Calculated properties

[PBEsol on HSE06 geometries] monoclinic ZrO2, Ge replacing Zr next to interstitial O, charge +1, spin 1/2, about C1 symmetry, nucleus: Zr with 8 O at 2.07 to 2.83 Å, 2.21 Å from the atom with the most spin (remark: the isotropic part is numerically unsure by about 3 MHz; the isotropic part lacks core polarization): a_iso(⁹¹Zr) = -1.19 MHz
[HSE] ordered Hf0.5Zr0.5O2 [Pc, no. 7], Sr replacing Hf next to Ta replacing Hf, polar orthorhombic phase, Hf and Zr in alternate (001) planes, charge -2, spin 1/2, about C1 symmetry, nucleus: Zr with 7 O at 2.07 to 2.23 Å, 3.44 Å from the atom with the most spin (remark: hardly checked against measurements for such a metal; the isotropic part is numerically unsure by about 3 MHz; the isotropic part lacks core polarization): a_iso(⁹¹Zr) = -10.8 MHz